Calculated properties

Formula	Symmetry	Case	Method	Remark	Result
Si(100)-(2×1), with one H on each dimer atom	-	reaction Si-H* + VCl4 → Si-VCl3* + HCl (ligand exchange on a hydrogen-ended surface), 1.18 nm² cell	HSE06-D3(BJ)//r2SCAN+rVV10 with a ωB97M-V cluster correction	not checked against measurements	energy of adsorption before reaction, with negative values for bound states -0.45 eV; overall reaction energy, from separated reactants to separated products 0.30 eV; reaction energy excluding product desorption (separated reactants to adsorbed products) 0.12 eV; energy cost of desorbing the gaseous product from the surface 0.18 eV
Sc_S defect in a free-standing 2H-WS2 monolayer	-	-	rev-vdW-DF2	-	preferred charge state when the Fermi level lies at the middle of the band gap 0.00 e
anatase TiO2 with 1 Gd for Ti and 1 Ta for Ti in 16 formula units	-	lowest arrangement found, stress-free, space group P1, the ideal anatase cell's axes a ≤ b, single domain at 0 K and fixed strain	DFT-LDA	the same calculation in r2SCAN+rVV10 missed its lab check; a very soft mode makes the permittivity uncertain along one axis; the cell is polar, so this may be a frozen ferroelectric's response	⟨ε_s⟩ 55.9; static dielectric tensor component ε_aa 92.9; b-axis static dielectric constant 47.4; static relative permittivity along the c axis 27.5
α-cristobalite SiO2(101) surface with 4.9 single silanol groups/nm²	-	reaction Sn-O-H* + SiCl4 → Sn-O-SiCl3* + HCl (next cycle's ligand exchange; following O-H* + SnCl4 → O-SnCl3* + HCl and then O-SnCl3* + H2O → O-SnCl2(OH)* + HCl and then O-SnCl2(OH)* + H2O → O-SnCl(OH)2* + HCl and then O-SnCl(OH)2* + H2O → O-Sn(OH)3* + HCl; the grafted Sn is bonded to one O and one OH of the surface), 1.63 nm² cell	HSE06-D3(BJ)//r2SCAN+rVV10	r2SCAN+rVV10 missed its lab check on barriers; a higher saddle may lie on the way; the starting surface has a lower form	intrinsic activation energy (adsorbed state to transition state) 0.49 eV; barrier height measured from the separated reactants -0.11 eV; reverse barrier from the adsorbed products 0.84 eV; effective activation barrier E_eff (maximum height of any state above any preceding state, desorption included) 0.49 eV
H interstitial near the o-HfO2(100)/a-SiO2 interface	-	1.0 Å into the amorphous SiO2 from interface 2, bonded to 1 O at charge +1, bonded to 1 Hf + 1 Si at charge -1	hybrid DFT (HSE06)	one site in one model; this method missed its lab check; includes rebonding	1D configuration coordinate offset ΔQ, charge states +1/-1 10.3 amu^½ Å
H_i near the interfaces of HfO2 with a SiO2 interlayer on Si(110)	-	1.2 Å into the Si from interface 1, the upper (110) face of Si against SiO2, bonded to 1 O at charge +1, bonded to 1 Si at charge -1	TASK	one site in one model; its depth differs with its charge; the same calculation in HSE06 missed its lab check	(+1/-1) charge transition level above the Si VBM 0.53 eV
GaN(10-10) with NH2 and H coadsorbed one per site on all first-layer Ga and N atoms respectively	-	band of the N-H stretch of weakly hydrogen-bonded NH bonded to three Ga (one mode per cell) at the reacting site before the step N-H* + HfCl4 → N-HfCl3* + HCl, 1.0 nm² cell	DFT (PBEsol)	not checked against measurements	IR band intensity per simulation cell (electric field along the surface normal) 13 km/mol
a-InGaZnO (In:Ga:Zn = 1:1:2)	-	Ga atom (bonded to 4 O at 1.80 to 1.89 Å) (the highest in coupling of 3 such), defect-free, quenched sample 8	r2SCAN with semicore states	such values missed their lab check; a learned potential made the glass	C_Q(⁷¹Ga) 21.3 MHz
amorphous-phase InGaZnO4	-	reaction Ga-O + NH3 → Ga-NH2 + H-O of one molecule with one Ga-O bond, at one 1.84 Å bond picked as typical, with the attacked Ga bonded to 4 O, and the leaving O to 2 Ga and 1 Zn at angles of 111° and 113° to the bond	r2SCAN+rVV10	barely checked against measurements; a learned potential made the glass; other bonds change too; probably about 0.2 eV too low, to judge by coupled cluster on molecules; the search is unsure in glasses with a metal; includes the molecule's move from another atom, where it may react more easily; the attacked bond doesn't fully break	energy barrier relative to the most stable pre-reaction complex at the bond 1.54 eV
amorphous Ta2O5 with 4.7 OH groups/nm²	-	C atom (in C3H7AlO; bonded to 3 H and C; 0.7 Å above the adsorbate-free surface's top heavy atom) of the adsorbed product of the step O-H* + O-AlMe(OiPr)* → (O)2Al(OiPr)* + CH4 (earlier: AlMe2(OiPr) monomer binds at O-H and loses Me as CH4), coverage 0.79 per nm²	PBEsol ΔSCF on r2SCAN+rVV10 geometries	not checked against measurements; one small patch, and a learned potential made the glass; the surface is metastable, as it has a lower form; the product may have lower forms	shift in carbon 1s binding energy from that of carbon bonded to 3 H and one C in gaseous dimethylaluminium isopropoxide -1.10 eV
Ti at the Ir(111)/bcc Ta(110) coincidence interface	-	one solute atom per 0.77 nm², matched at 6:5 surface cells, rotated by 19.5°, Ta strained by 0.8% and -1.3%	DFT (r2SCAN)	not checked against measurements; an idealized interface, with no sites tried inside the Ta; the conductor would break within itself first	E_seg^FS (solute on the Ta fracture surface vs. substitutional in bulk Ir, negative if bound) 3.28 eV
wurtzite aluminum nitride	-	substitutional Au impurity at the Al site, charge 0, spin 1, about C1 symmetry, nucleus: Al with 4 N at 1.87 to 1.90 Å, 3.14 Å from the atom with the most spin	PBEsol on HSE06 geometries	-	²⁷Al quadrupolar coupling constant 3.05 MHz; N↑ − N↓ in the atom's Voronoi cell 0.004 electrons
Si replacing Cu at the metastable variant of the coincidence interface between θ-CuAl2(001) with Al termination and WC-type TaN(0001) with N termination	-	most stable site, one solute atom per 1.08 nm², matched at 3:15 surface cells, rotated by 15°, TaN strained by 0.1% and -3.7%	DFT (r2SCAN)	an idealized interface, with no sites tried inside the TaN; the clean interface may be only metastable; a lower structure may exist	minimum Si-Cu distance from the solute 2.30 Å; minimum Si-Al distance from the solute 2.55 Å; atoms-in-molecules (AIM) charge of the Si solute atom -1.65 e; Voronoi volume V_V of solute Si 14.2 Å^3
the reaction Ru(CH2CHCHCH2)(PhEt)* → Ru(CH2CHCHCH2)* + PhEt* on Ru(0001) precovered with 7.5 NH per nm²	-	1.59 nm² cell, PhEt: ethylbenzene	RPBE//rev-vdW-DF2	the layer has a lower arrangement that the search missed; the saddle has no imaginary mode on a rigid slab; the top lies below the separated reactants or products	transition-state energy referenced to the vapor-phase reactant 1.91 eV; transition-state energy relative to that on the clean surface, both referenced to the gas phase 2.23 eV
bare TiN(100)	-	C atom (bonded to 2 H, C and Si) of intact adsorbed Si(nPr)(OMe)3, coverage 0.56 per nm²	r2SCAN on r2SCAN+rVV10 geometries	the hole is probably overscreened in this small cell	Bader charge on C in the core-hole state, including the charge of the hole -1.34 e; core-hole-induced increase in the adsorbate's Bader electron count (overestimates CT) 0.42
Ga2O3 with an amorphous structure	-	Ga atom (bonded to 5 O; to 6 O without the defect; 1.86 Å from the defect) at an O vacancy (charge +2; the missing O was bonded to 3 Ga; nearest metals Ga at 1.9 Å, Ga at 1.9 Å, Ga at 2.0 Å, Ga at 3.1 Å and Ga at 3.2 Å)	DFT (r2SCAN)	such values missed their lab check; a learned potential made the glass	C_Q(⁷¹Ga) 19.1 MHz; asymmetry parameter of the nuclear quadrupole interaction 0.40
a-InGaZnO (In:Ga:Zn = 1:3:2)	-	O atom (bonded to 2 Ga and 2 Zn; 3.00 Å from the defect) at an O vacancy holding one H (charge +1; as H on metal; the missing O was bonded to 2 Ga and 1 Zn; nearest metals Ga at 1.8 Å, Zn at 2.0 Å, Ga at 2.8 Å, Zn at 3.3 Å and Ga at 3.5 Å)	HSE06 on r2SCAN geometries	such values missed their lab check; a learned potential made the glass; includes a lasting rearrangement of the glass	¹⁷O NMR quadrupolar coupling parameter C_Q 2.86 MHz
unmodified HfO2(001) in the monoclinic phase	-	ordered monolayer of the thiol C6H5F9S (R-SH → RS* + H*, R = 1H,1H,2H,2H-perfluorohexyl, H* on a surface anion)	rev-vdW-DF2	not checked against measurements; the surface may rebuild to a lower form; a small difference, which magnifies errors; at one density or more, includes a rearrangement of the surface	differential reaction energy per molecule from 1.90 to 2.53 molecules/nm² (negative = favorable) -1.7 eV
pentatitanium trisilicide (Ti5Si3)	P6_3/mcm	vacancy-assisted Be migration, on Ti's site, paired with a vacancy of Ti	DFT (r2SCAN)	-	m_Be at the TS 0.01 μ_B; relaxation volume at the saddle point -5.0 Å^3; closest Be-Si contact in the saddle-point configuration 2.44 Å; closest Be-Ti contact in the saddle-point configuration 2.52 Å
tungsten carbide (WC)	P-6m2	WC-type structure, in hydrostatic tension	DFT (r2SCAN)	past the first instability in r2SCAN	W-C bond length (most elongated bond) at an average linear strain of 12% 2.456 Å; W-C bond length (most elongated bond) at an average linear strain of 14% 2.499 Å; W-C bond length (most elongated bond) at an average linear strain of 16% 2.541 Å; W-C bond length (most elongated bond) at an average linear strain of 18% 2.584 Å; W-C bond length (most elongated bond) at an average linear strain of 20% 2.626 Å
bixbyite indium oxide	-	substitutional Cr impurity at the In site, charge +2, spin 1/2, on the In site with 6 O at a mean 2.19 Å, about C2 symmetry, nucleus: In with 6 O at 2.10 to 2.47 Å, 3.46 Å from the atom with the most spin, mean of 2 alike	hybrid DFT (HSE06)	the isotropic part lacks core polarization	A_iso(¹¹⁵In) 38.3 MHz; ¹¹⁵In dipolar hyperfine coupling T (A∥ = A_iso + 2T) 1.10 MHz
lone Sb adatom on an octahedrally coordinated (1T) HfS2 monolayer	-	-	HSE06//r2SCAN+rVV10	the same calculation in r2SCAN+rVV10 missed its lab check on barriers	hopping diffusion barrier E_hop along the lowest-barrier direction 0.286 eV
the gas-phase silylation ReF6 + Si2Cl6 → Re(SiCl3)F5 + SiCl3F	-	-	transition-state theory with Eckart tunneling on r2SCAN-D4//ωB97X-D3(BJ)	not checked against measurements; strong spin-orbit coupling is left out	log10 of the high-pressure-limit rate constant (cm³ molecule⁻¹ s⁻¹) at 100 °C -47.1; log10 of the high-pressure-limit rate constant (cm³ molecule⁻¹ s⁻¹) at 200 °C -40.4; log10 of the high-pressure-limit rate constant (cm³ molecule⁻¹ s⁻¹) at 300 °C -36.1; log10 of the high-pressure-limit rate constant (cm³ molecule⁻¹ s⁻¹) at 400 °C -33.0
boron nitride (BN)	F-43m	C–C defect pair (C_B–C_B), charge 0, C2v symmetry	RPBE at r2SCAN's lattice	-	C–N separation averaged over 3 neighbouring N atoms around the defect's other C atom 1.475 Å; average C–N bond length over 3 bonds to one of the two C atoms in the defect 1.475 Å